{"compound": "initially bare W(110), then modified (added O: 1.2 per nm²)", "system": "recoil ejection of WO from the surface, kick along the outward normal to the group WO as a whole with ligands that it shared with its neighbours, which has 10 W-W and 2 O-W bonds to the surface and whose W lies 1.16 Å below the highest atom, 0.85 nm² cell at 0 K", "method": "r2SCAN molecular dynamics", "remark": "not checked against measurements", "est. post-escape outward K.E. of W (recoil energy 11.56 eV) [eV]": 0.05, "est. post-escape outward K.E. of W (recoil energy 12.14 eV) [eV]": 0.42, "est. post-escape outward K.E. of W (recoil energy 12.81 eV) [eV]": 0.47, "est. post-escape outward K.E. of W (recoil energy 18.07 eV) [eV]": 5.57}
{"compound": "4H-SiC", "space_group": "P63mc", "system": "O on C's site next to O on C's site, 4H polytype, charge -1, C1 symmetry, local vibrational mode: the only one found about its light atoms, in a phonon gap", "method": "r2SCAN meta-GGA", "remark": "its lab check passed, but had no case like this", "harmonic wavenumber shift Δν̃ of the doubly ¹⁸O-labeled defect relative to the ¹⁶O/¹⁶O defect [cm-1]": -13.5, "¹²C→¹³C isotope shift of the harmonic frequency at a nearby C atom [cm-1]": -10.4}
{"compound": "corundum (aluminum oxide)", "system": "interstitial Ir atom, charge +2, spin 1/2, about Ci symmetry, nucleus: Al with 6 O at 1.81 to 1.99 Å, 3.75 Å from the atom with the most spin, mean of 2 alike", "method": "r2SCAN on HSE06 geometries", "aluminum-27 nuclear quadrupole coupling eQV_zz/h [MHz]": -4.73, "local spin population from Voronoi analysis [electrons]": 0.004}
{"compound": "β-Si3N4(0001) with 6.0 NH2/nm² and 6.0 NH/nm²", "system": "band of the symmetric N-H stretch of NH2 bonded to Hf (the lower in wavenumber of 2 such; one mode per cell) at the reacting site after the step N-H* + N-Hf(NH2)3* → (N)2Hf(NH2)2* + NH3 (earlier: HfCl4 binds at N-H and loses Cl as HCl, then NH3 replaces the grafted group's Cl with NH2, releasing HCl (three times)), 1.5 nm² surface cell", "method": "rev-vdW-DF2", "remark": "such values missed their lab check in r2SCAN+rVV10; the product may have lower forms", "ω_harm [cm-1]": 3350}
{"compound": "amorphous oxide with a metal composition of In:Ga:Zn = 4:1:1", "system": "Zn atom (neighbours O at 1.93, 1.93, 1.97 and 1.99 Å; nearest metal Ga at 3.15 Å), quenched sample no. 7, free of defects", "method": "r2SCAN ΔSCF", "remark": "not checked against measurements; a learned potential made the glass", "XPS chemical shift ΔEb of the Zn 2p level relative to its mean in the defect-free film [eV]": -0.33}
{"compound": "Ir(CH2CHCH2)2(CH2CHCH)/Ir(100)", "method": "rev-vdW-DF2", "shortest bond from adsorbate Ir to surface Ir [Å]": 2.61, "shortest adsorbate-to-substrate C–Ir bond distance [Å]": 2.12, "longest carbon-carbon bond length in the adsorbate [Å]": 1.49, "longest intra-adsorbate Ir-C bond length [Å]": 2.16}
{"compound": "amorphous InGaO_x (In/Ga = 3/1)", "system": "In atom (bonded to 6 O at 2.08 to 2.56 Å), quenched sample no. 6, free of defects", "method": "r2SCAN with semicore states", "remark": "such values missed their lab check, which had only other elements; a learned potential made the glass; the sign means little, as η is near 1", "¹¹⁵In nuclear quadrupole coupling constant (C_Q) [MHz]": 186}
{"compound": "niobium monocarbide", "space_group": "Fm-3m", "system": "Hf incorporated on the Nb sublattice", "method": "RPBE on r2SCAN geometries", "remark": "not checked against measurements; the ideal crystal is unstable in this method", "heat of solution of hafnium (references: bulk Hf and bulk Nb) [eV]": -0.78}